6-layer WSe$_{2}$ with AbA BcB CaC AbA CaC BcB stacking, atomic planes listed from the bottom, A/B/C for anions and a/b/c for cations
functional: r2SCAN+rVV10
remark: not checked against measurements
contribution of layer 5 from the bottom to the conduction band minimum: 8 %
contribution of layer 6 from the bottom to the conduction band minimum: 3 %